Computed values

With r2SCAN meta-GGA, we obtain for an interstitial gallium atom (Ga_{i}) in F2Fe2OSe2Sr2 [I4/mmm] a lattice volume expansion due to a single gallium interstitial of 25.9 Å3 and a total magnetic moment of the cell with one extra Ga atom relative to the pristine cell of 3 μ_B. Calculations on interstitial Ga in SrLaNi8B2 [P6/mmm] with r2SCAN meta-GGA (remark: with one Ni atom pushed out of its site) yield a lattice volume expansion due to a single gallium interstitial of 18.9 Å3.